DFT results

r2SCAN+rVV10 run on bare TiN(100), reaction [C7H8N]* + MoO2Cl2 → Cl* + [C7H8N]MoO2Cl at a full inhibitor layer of p-toluidine (bound by toluidine → C7H8N* + ½ H2; 5.6 per nm²), less one molecule per cell,, 1.78 nm² cell (remark: not checked against measurements; from a constrained structure, not a true saddle; the top may be a constrained point on the way into the layer) finished: ETS relative to the separated reactants = 1.36 eV
HSE06-D3(BJ)//r2SCAN+rVV10 run on amorphous HfO2 with 6.7 OH per 100 Å² of surface, reaction O-H* + HfCl4 → O-HfCl3* + HCl at a full inhibitor layer of benzoic acid (bound by PhCOOH + OH* → C7H5O2* + H2O; 5.0 per nm²), less one molecule per cell,, in-plane cell area 1.19 nm² (remark: not checked against measurements; a higher saddle may lie on the way; a surface atom is drawn up, over an unknown barrier; an unconfirmed saddle; one patch of a glass that a learned potential made; the inhibitors move aside, over an unknown barrier) finished: ETS relative to the separated reactants = 0.20 eV, transition-state energy relative to the adsorbed state = 0.86 eV, shift of the transition-state energy by the inhibitor, inhibited less uninhibited surface, each at its best site = 1.96 eV
optB88-vdW//r2SCAN+rVV10 run on clean copper (111) surface, reaction [C2H4S2]H* + HfCl4 → [C2H4S2]HfCl3* + HCl at a full inhibitor layer of 1,2-ethanedithiol (bound by ethanedithiol → C2H5S2* + ½ H2; 6.1 per nm²), less one molecule per cell,, in-plane cell area 1.48 nm² (remark: not checked against measurements; from a constrained structure, not a true saddle; the products lie above the transition state; the reference layer relaxed to a lower form) finished: ETS relative to the separated reactants = -0.32 eV
optB88-vdW//r2SCAN+rVV10 run on clean ruthenium (0001) surface, reaction CoCp2 → Co(C5H5)* + C5H5* (CoCp2 = bis(cyclopentadienyl)cobalt) at a full inhibitor layer of butanethiol (bound by BuSH → C4H9S* + ½ H2; 5.7 per nm²), in-plane cell area 1.57 nm² (remark: not checked against measurements; from a constrained structure, not a true saddle; the inhibitors move aside, over an unknown barrier) finished: ETS relative to the separated reactants = 4.27 eV, transition-state energy relative to the adsorbed state = 5.03 eV, shift of the transition-state energy by the inhibitor, inhibited less uninhibited surface, each at its best site = 5.26 eV
r2SCAN+rVV10 run on clean tungsten (110) surface, reaction Si(OH)(OtBu)3 → Si(OtBu)3* + OH* (Si(OH)(OtBu)3 = tris(tert-butoxy)(hydroxy)silane) at a full inhibitor layer of butanethiol (bound by BuSH → C4H9S* + ½ H2; 6.1 per nm²), less one molecule per cell,, in-plane cell area 1.48 nm² (remark: not checked against measurements; a surface atom is drawn up, over an unknown barrier; from a constrained structure, not a true saddle; its electronic state is in doubt; the reference layer relaxed to a lower form) finished: ETS relative to the separated reactants = 6.70 eV, transition-state energy relative to the adsorbed state = 7.44 eV, shift of the transition-state energy by the inhibitor, inhibited less uninhibited surface, each at its best site = 8.66 eV